formula  space group  theory  elastic constant C13 [GPa]  elastic constant C33 [GPa]  elastic constant C44 [GPa]  νH  longitudinal wave velocity of the polycrystalline aggregate [km/s]  speed of sound (shear waves, polycrystal) [km/s]
Be3Mg3SeTe5  P3m1  DFT-PBEsol  28.41  103.3  10.31  0.335  4.046  2.017